Computed values

InAl3As4 (P3m1), (11-20) surface, 6.1 Å film
functional: N12-SX
calculated band gap: 1.58 eV

FeRuPd6Ni4 (#12)
functional: HSE06
volume: 13.9 Å³/atom

Cu5In (#189), substitutional Pb impurity at the In site (Pb_In), site fraction 1/6
functional: SOGGA11
remark: doubtful: it includes the strain energy of another functional's geometry
substitution energy: 0.48 eV

RuIr3 (Pm-3m), (111) surface, 11.0 Å film
functional: r2SCAN
mean distance to the nearest neighbour: 2.655 Å
distance between the film's outermost nuclei: 8.729 Å
shortest distance between two atoms: 2.621 Å

GaS2 (#2), free-standing 2D crystal, 3 layers thick
functional: vdW-DF-cx
ionization potential: 4.85 eV

Fr4TeO5 (#79), substitutional Nb impurity at the Te site (Nb_Te), site fraction 1/4
functional: PBEsol
remark: doubtful: the cell's symmetry or starting geometry may have kept it from a lower structure
substitution energy: -4.28 eV

Ta4Ti3VFe4 (P2/m)
functional: r2SCAN
remark: doubtful
density: 10.66 g/cm³
mean distance to the nearest neighbour: 2.611 Å
lattice constant a: 5.151 Å
lattice constant b: 4.957 Å
lattice constant c: 6.966 Å
β of the conventional cell: 90.18 °

SrRh2B2N (#139), neutral N vacancy (V_N), 30-atom cell, μi = μi(pure element)
functional: r2SCAN+SOC
formation energy: 1.54 eV